Calculated properties

We ran r2SCAN+rVV10 on the band of the bend of CH bonded to two C and Hf (mixed with the C-C stretch of CH bonded to two C and Hf; the 2nd highest in wavenumber of 5 such; 2 modes per cell) at the reacting site after the step O-Hf(C5H5)(NMe2)(OH)* + H2O → O-Hf(C5H5)(OH)2* + HNMe2 (earlier: HfCp(NMe2)3 binds at O-H and loses NMe2 as HNMe2, then H2O replaces the grafted group's NMe2 with OH, releasing HNMe2) on low-cristobalite SiO<sub>2</sub>(101) (single-silanol coverage: 4.9 nm⁻²) (simulation cell of 1.6 nm²) (remark: such values missed their lab check in r2SCAN+rVV10; the product may have lower forms) and found that its harmonic wavenumber (intensity-weighted mean) is 1082 cm-1.